Calculated properties

1. Bi3SbS6 (P21/m): r2SCAN+rVV10 net magnetization 0.00 Bohr magnetons per atom
2. BeCr2O4 (Pnma): r2SCAN+rVV10 net magnetization 0.00 Bohr magnetons per atom
3. La2Th2C3 (R-3m): r2SCAN net magnetization 0.00 Bohr magnetons per atom
4. WC-type VN: r2SCAN net magnetization 0.00 Bohr magnetons per atom
5. BaSrMo2O6 (Fm-3m): r2SCAN net magnetization 0.00 Bohr magnetons per atom
6. Ti7NbN8 (Fm-3m): r2SCAN net magnetization 0.00 Bohr magnetons per atom
7. Fe4Co (C2/m): r2SCAN net magnetization 2.48 Bohr magnetons per atom
8. beta-Zn2V2O7 (C2/m): PBEsol net magnetization 0.00 Bohr magnetons per atom
9. orthorhombic Y3Ge5: r2SCAN net magnetization 0.00 Bohr magnetons per atom
10. ZrTi3N4 (Cmmm): r2SCAN+rVV10 net magnetization 0.00 Bohr magnetons per atom
11. Mg4Cu (I4/m): r2SCAN net magnetization 0.00 Bohr magnetons per atom
12. U3NbC4 (Pm-3m): r2SCAN+rVV10 net magnetization 0.00 Bohr magnetons per atom
13. Rb10O3Br4 (I4/mmm): r2SCAN+rVV10 net magnetization 0.00 Bohr magnetons per atom
14. Ca4Ag3In (R-3m): r2SCAN net magnetization 0.00 Bohr magnetons per atom
15. W15NiRu48 (Fmm2): r2SCAN net magnetization 0.00 Bohr magnetons per atom
16. InAsSe (C2/m): r2SCAN+rVV10 net magnetization 0.00 Bohr magnetons per atom